Simulation summary

Calculations on tetragonal ordered W0.5Mo0.5O3 (P4/nmm) with GGA-PBEsol yield a cell length a of 5.287 Å, a lattice constant c of 7.977 Å, a ρ_calc of 5.596 g cm⁻³ and a mean nearest-neighbor separation of 1.810 Å.
Calculations on orthorhombic Al3SbAs2 (Imm2) with PET-OMat-S (machine-learned potential) yield a Debye temperature (elastic) of 342.6 K.
Calculations on HfZr3Se8 (Pmm2) with GGA-PBE yield a calculated E_g^dir of 0.468 eV.
Calculations on trigonal VCo2Si6 (P-3m1) with MACE-MPA-0 (machine-learned potential) yield an enthalpy of formation of -0.33 eV/atom.
With PBE+D3, we obtain for orthorhombic Al2B2N3As (Pmm2) an electron effective mass m* of 0.38 m₀.
With GGA-PBE, we obtain for orthorhombic HfTaSi (Amm2) an average volume per atom of 17.6 Å³/atom.
Calculations on hexagonal MgMn6Sn6 (P6/mmm) ((0001) biaxial strain, ε_∥ = +2%, ε_⊥ = 0) with MACE-MPA-0 (machine-learned potential) yield an energy difference ΔE with respect to the unstrained lattice of 7.053 meV/atom and a mean in-plane normal stress in the tension-positive convention of 2.911 GPa.
Calculations on trigonal Na2Ga2Se3Te (P3m1) with PBE+D3 (remark: doubtful: it includes the strain energy of another functional's geometry) yield an enthalpy of formation of -0.64 eV/atom.
With LDA, we obtain for trigonal ordered InSe0.75S0.25 (P3m1) (remark: doubtful: the gap is so narrow that the bands may be inverted) a hole effective mass m_h* harmonically averaged over directions of 0.088 m₀.
Calculations on rhombohedral In2GaAs2P5 (R3m) with SCAN yield a DOS within ~0.2 eV of E_F of 0.093 states/eV per atom.
With MACE-MPA-0+D3(BJ) (machine-learned potential), we obtain for monoclinic Bi2Sc2Se3Te3 (Cm) (at a pressure of 3 GPa) an average volume per atom of 25.0 Å³/atom.
Calculations on rhombohedral Cs4TiGeCl12 (R-3m) (at a pressure of 8 GPa) with GGA-PBE yield a volumetric change of -28.36 %.